Calculated properties

Formula & Case & Functional & Remark & +1/0 CTL relative to the In$_{0.5}$Ga$_{0.5}$As VBM [eV] \\
\hline
O vacancy close to the In$_{0.5}$Ga$_{0.5}$As(110)/Al$_{2}$O$_{3}$ interface & 2.5 Å into the amorphous Al2O3 from interface 2, the lower (110) face of In0.5Ga0.5As against Al2O3, at a site bonded to 3 Al & HISS & one site in one model; one charge is only metastable; not converged with the cell's size; the same calculation in HSE06 missed its lab check & -0.48 \\